DFT results

Within DFT-PBE, substitutional O on the N site in Sc3LaN in Pm-3m, No. 221 (with 25% oxygen) is found to have a density of states within about 0.4 eV of the Fermi energy of 1.076 states/eV per atom.